DFT results

r2SCAN ΔSCF on r2SCAN+rVV10 geometries gives a surface O atom (bonded to Si, and to W of the adsorbate; accepting an H bond from O; 0.6 Å below the adsorbate-free surface's top heavy atom) beside the adsorbed product of the step O-H* + O-W(NtBu)2(NMe2)* → (O)2W(NtBu)2* + HNMe2 (earlier: W(NtBu)2(NMe2)2 binds at O-H and loses NMe2 as HNMe2) on amorphous SiO2 surface at a coverage of 4.1 OH per nm² (coverage 0.69 × 10¹⁴ cm⁻²) (remark: its lab check passed, but had no case like this; one small patch, and a learned potential made the glass; the surface is metastable, as it has a lower form; the product may have lower forms) a core-level O 1s binding energy (from the vacuum level of the adsorbate-free surface, calibrated to one measured line) of 537.50 eV, a core-level O 1s binding-energy shift (relative to the substrate's own line) of -0.71 eV, an initial-state part of the O 1s shift (relative to the substrate's own line) of 0.07 eV and a final-state (screening) part of the O 1s shift (relative to the substrate's own line) of -0.78 eV.